Calculated properties

1. Ru-Pt compound Ru3Pt (space group Pm-3m): LDA density of states within about 0.2 eV of the Fermi energy 0.965 states/eV per atom, avg. Fermi velocity v_F 6.285 10⁵ m/s
2. SnScSbTe4, sheet: r2SCAN average electron effective mass 0.16 mₑ